| Formula | Space group | Case | Functional | Remark | Result |
|---|---|---|---|---|---|
| atomic Al adsorbed on Al-terminated RuAl(100) precovered with 14.9 Al per nm² | - | lateral cell area: 1.07 nm² | r2SCAN+rVV10//rev-vdW-DF2 | the same calculation in rev-vdW-DF2 missed its lab check on clean surfaces; the layer is metastable | formation energy referenced to solid Al -0.14 eV; shift in adsorption energy vs. the clean surface (positive if weaker) -1.19 eV |
| monoclinic hafnium oxide | P2<sub>1</sub>/c | Ca replacing Hf next to Cu at an interstitial site, charge +2, spin 1/2, about C1 symmetry, nucleus: Hf with 7 O at 2.05 to 2.21 Å, 3.54 Å from the atom with the most spin, mean of 2 alike | PBEsol on HSE06 geometries | - | N↑ − N↓ in the atom's Voronoi cell -0.003 electrons |
| α-quartz SiO<sub>2</sub>(0001) with a geminal silanol density of 9.7 nm⁻² | - | surface O atom (bonded to Si; accepting 2 H bonds from O; 0.2 Å below the adsorbate-free surface's top heavy atom) beside reacted Al(NMe2)3 (turned into C6H20AlN3 (with H2 from the slab, on O)), adsorbed at an areal density of 0.70/nm² | r2SCAN ΔSCF on r2SCAN+rVV10 geometries | its lab check passed, but had no case like this; other products may be lower | binding energy E<sub>b</sub> of the oxygen 1s level with respect to the vacuum level of the surface without adsorbates (calibrated to one measured line) 535.98 eV; binding energy offset of the oxygen 1s photoemission peak from the substrate's own peak -2.03 eV; initial-state part of BE(O 1s) − BE(substrate O 1s) -1.69 eV; final-state term of ΔE<sub>B</sub>(O 1s) relative to the substrate peak -0.34 eV |
| SiO<sub>2</sub>/Si(111) stack | - | O atom (bonded to 2 Si at 1.60 Å with an angle of 134°; 3.0 Å from the defect's centre; 5.2 Å into the amorphous SiO2 from the other interface) at interstitial H (charge -1; 6.0 Å into the amorphous SiO2 from the interface) in a stack | r2SCAN ΔSCF on HSE06 geometries | atoms' shifts narrowly missed their lab check; one small model of the interface | O 1s core-level shift (CLS) referenced to the same atom in the defect-free cell -0.73 eV |
| AlCl* → Al* + Cl* on Al-terminated Ni<sub>2</sub>Al<sub>3</sub>(10-11) | - | - | optB88-vdW//rev-vdW-DF2 | this method puts whole depositions too far uphill | ΔE of reaction with adsorbates at infinite separation -0.32 eV |
| SiHCl<sub>2</sub> on diazabutadiene-precovered (0.7 iPr-dad nm⁻²) Si-terminated CoSi<sub>2</sub>(111) | - | 1.49 nm² cell, iPr-dad: 1,4-diisopropyl-1,4-diazabutadiene | RPBE//rev-vdW-DF2 | the same calculation in rev-vdW-DF2 missed its lab check on clean surfaces; the clean surface's cell may differ in width | shift in adsorption energy vs. the clean surface (positive if weaker) -0.12 eV |
| trinickel aluminide | Pm-3m | disorder due to antisite defects, Bragg–Williams order parameter 0.00, with 1 for perfect order and 0 for complete disorder, initialized ferromagnetically | r2SCAN on PBEsol geometries | any ferromagnetism of this host is weak, and may not be real; this functional tends to overestimate metals' moments | density of states at the Fermi level 0.86 states/(eV atom); ΔE per atom with respect to the ideal crystal 0.136 eV per atom |
| monolayer of ZrOF<sub>2</sub> isostructural with NbOI<sub>2</sub> | - | with no polar displacement, on the polar form's lattice | r2SCAN+rVV10 | not checked against measurements; it has no polar well | ΔE relative to the polar phase 0.0 meV per 8-atom cell |